{"compound": "bridgmanite (magnesium metasilicate)", "space_group": "Pnma, #62", "system": "Si on the Mg site", "method": "r2SCAN with HSE06 band edges", "remark": "further charges may be stable", "emission bandwidth at 300 K for hole capture by a center of charge +1 [eV]": 0.91}
{"compound": "rutile tin(IV) oxide", "space_group": "P42/mnm, #136", "system": "Pt on the Sn site", "method": "hybrid DFT (HSE06)", "spectral width of the emission at T = 300 K (e⁻ capture, initial q = +1) [eV]": 0.60}
{"compound": "baddeleyite-type titanium(IV) oxide", "space_group": "P21/c, #14", "system": "Si on the Ti site", "method": "r2SCAN with HSE06 band edges", "spectral width of the emission at T = 300 K (e⁻ capture, initial q = +1) [eV]": 0.54}
{"compound": "cubic Ba2CaTeO6", "space_group": "Fm-3m, #225", "system": "Li on the Ca site", "method": "r2SCAN with HSE06 band edges", "remark": "further charges may be stable", "spectral width of the emission at T = 300 K (e⁻ capture, initial q = 0) [eV]": 0.67}
{"compound": "ferroelectric strontium bismuth tantalum oxide", "system": "vacancy on the Sr sublattice", "method": "r2SCAN with HSE06 band edges", "remark": "further charges may be stable", "spectral width of the emission at T = 300 K (e⁻ capture, initial q = -1) [eV]": 0.70}
{"compound": "orthorhombic ordered Mg0.5Zn0.5Se", "space_group": "Pna21, #33", "system": "Li on the Zn site", "method": "r2SCAN+rVV10 with HSE06 band edges", "remark": "further charges may be stable", "spectral width of the emission at T = 300 K (e⁻ capture, initial q = 0) [eV]": 0.41}
{"compound": "3C-SiC", "space_group": "F-43m", "system": "H on C's site", "method": "r2SCAN with HSE06 band edges", "remark": "further charges may be stable", "spectral width of the emission at T = 300 K (e⁻ capture, initial q = +3) [eV]": 0.47}
{"compound": "orthorhombic barium zinc fluoride (BaZnF4)", "space_group": "Cmc21, #36", "system": "S on the F site, site 4a: 0 0.08 0.55", "method": "r2SCAN with HSE06 band edges", "remark": "further charges may be stable", "spectral width of the emission at T = 300 K (e⁻ capture, initial q = 0) [eV]": 0.67}
{"compound": "orthorhombic Mg2(BO3)F", "space_group": "Pnma, #62", "system": "Be on the B site", "method": "r2SCAN with HSE06 band edges", "spectral width of the emission at T = 300 K (e⁻ capture, initial q = 0) [eV]": 0.81}
{"compound": "Sr6YRh(BO3)6", "space_group": "R-3", "system": "Li on Sr's site", "method": "r2SCAN with HSE06 band edges", "remark": "further charges may be stable", "spectral width of the emission at T = 300 K (e⁻ capture, initial q = 0) [eV]": 0.72}
{"compound": "monoclinic Ag2SiTe3", "space_group": "Cc, #9", "system": "vacancy on the Te sublattice, site 4a: 0.39 0.42 0.11", "method": "r2SCAN+rVV10 with HSE06 band edges", "emission bandwidth at 300 K for hole capture by a center of charge -1 [eV]": 0.20}
{"compound": "tetragonal KNa2O(OH)", "space_group": "I4mm, #107", "system": "vacancy on the H sublattice", "method": "r2SCAN with HSE06 band edges", "remark": "further charges may be stable", "spectral width of the emission at T = 300 K (e⁻ capture, initial q = 0) [eV]": 0.61}